First-principles data

Task: estimate the WC result for Sc2V2CoCu in P4/mmm.
Answer: DOS within ~0.2 eV of E_F 0.775 states/eV per atom, DOS spin polarization near E_F 4.02 % and largest on-site spin moment 0.675 μ_B

Q: What does MS2 give for rutile-type WO2?
A: The DOS within ~0.2 eV of E_F is 0.289 states/eV per atom.

Task: estimate the revPBE result for HfZr2Ti2N5 in I4/mmm (+2.4% biaxial strain in the (110) plane).
Answer: DOS within ~0.2 eV of E_F 0.420 states/eV per atom

Q: What does PBE give for Pd2InSb in P21 (at 4 GPa) (remark: doubtful)?
A: The DOS within ~0.2 eV of E_F is 0.283 states/eV per atom.

Task: estimate the PBE result for RuWO5 in I4mm (+0.75% shear strain between [100] and [001]).
Answer: DOS within ~0.2 eV of E_F 0.718 states/eV per atom and largest on-site spin moment 0.000 μ_B

Task: estimate the AM05 result for HfSTe in P3m1 (+2% uniaxial strain along [11-20], other dimensions held).
Answer: DOS within ~0.2 eV of E_F 0.187 states/eV per atom and Fermi-surface average of v_F 3.682 10⁵ m/s

Q: What does PW91 give for HfN in P63/mmc?
A: The DOS within ~0.2 eV of E_F is 0.263 states/eV per atom and the Fermi-surface average of v_F is 4.942 10⁵ m/s.

Q: What does LDA give for LuCu5 in F-43m (-2% biaxial strain in the (001) plane)?
A: The DOS within ~0.2 eV of E_F is 0.514 states/eV per atom.

Task: estimate the revTPSS result for CaCuOS in Cmcm.
Answer: DOS within ~0.2 eV of E_F 0.580 states/eV per atom

Q: What does PBEsol give for Ag3Au3Sn2 in P-6m2?
A: The DOS within ~0.2 eV of E_F is 0.272 states/eV per atom.

Task: estimate the PBE result for In2Pd3Ge in R-3m.
Answer: DOS within ~0.2 eV of E_F 0.462 states/eV per atom

Task: estimate the PBEsol result for Ge3C in P-3m1 (remark: doubtful).
Answer: DOS within ~0.2 eV of E_F 0.132 states/eV per atom

Q: What does r2SCAN give for LuPtBi in F-43m (on the lattice of LaPtBi)?
A: The DOS within ~0.2 eV of E_F is 0.116 states/eV per atom.

Q: What does LDA (VWN) give for δ-MoC (at 3 GPa)?
A: The DOS within ~0.2 eV of E_F is 0.611 states/eV per atom and the Fermi-surface average of v_F is 6.080 10⁵ m/s.

Q: What does PBEsol give for Fe2Co2PtNi in Amm2 (+2.4% biaxial strain in the (010) plane, other dimensions held)?
A: The DOS within ~0.2 eV of E_F is 0.912 states/eV per atom, the DOS spin polarization near E_F is -59.74 %, the largest on-site spin moment is 2.794 μ_B and the average in-plane stress (σ_xx + σ_yy)/2 (tensile > 0) is 10.25 GPa.

Q: What does LDA give for NbVC in P4/nmm?
A: The DOS within ~0.2 eV of E_F is 0.454 states/eV per atom.

Q: What does LDA give for NbSi2C3 in Imm2?
A: The DOS within ~0.2 eV of E_F is 0.411 states/eV per atom.

Q: What does PBEsol give for HfCrNO in R3m (on the lattice of HfTiNO)?
A: The DOS within ~0.2 eV of E_F is 0.432 states/eV per atom, the Fermi-surface average of v_F is 2.489 10⁵ m/s, the DOS spin polarization near E_F is -82.41 % and the largest on-site spin moment is 1.138 μ_B.

Q: What does PBEsol give for TaNbAsP in Imm2 (-3.6% biaxial strain in the (010) plane)?
A: The DOS within ~0.2 eV of E_F is 0.139 states/eV per atom, the strain-induced change in total energy is 39.98 meV/atom and the average in-plane stress (σ_xx + σ_yy)/2 (tensile > 0) is -11.02 GPa.

Task: estimate the SCAN result for Ni2GaAl3 in Pmmm (at 3 GPa).
Answer: DOS within ~0.2 eV of E_F 0.478 states/eV per atom

Q: What does PBEsol give for epsilon-TaN in P-62m?
A: The DOS within ~0.2 eV of E_F is 0.097 states/eV per atom, the G_Hill is 200.5 GPa, the E_Hill is 499.2 GPa, the stiffness matrix element C11 is 562.0 GPa, the stiffness matrix element C12 is 216.6 GPa and the stiffness matrix element C13 is 169.6 GPa.
Experimentally, it has a Young's modulus of 575.65 GPa (ε, 293 K).

Task: estimate the PBE result for InBi in P4/nmm (+2.4% uniaxial strain along [001], other dimensions held).
Answer: DOS within ~0.2 eV of E_F 0.284 states/eV per atom, strain-induced change in total energy 1.704 meV/atom and uniaxial tensile stress (negative in compression) 0.738 GPa

Q: What does PBE give for MnFe in P4/mmm (+2.4% uniaxial strain along [001], other dimensions held) (remark: doubtful)?
A: The DOS within ~0.2 eV of E_F is 1.610 states/eV per atom, the Fermi-surface average of v_F is 3.050 10⁵ m/s, the strain-induced change in total energy is 7.617 meV/atom and the uniaxial tensile stress (negative in compression) is 9.528 GPa.

Q: What does rev-vdW-DF2 give for NaAg4Sb2 in R-3m (+3% uniaxial strain along [1-100], other dimensions held)?
A: The DOS within ~0.2 eV of E_F is 0.321 states/eV per atom, the strain-induced change in total energy is 5.574 meV/atom and the uniaxial tensile stress (negative in compression) is 2.452 GPa.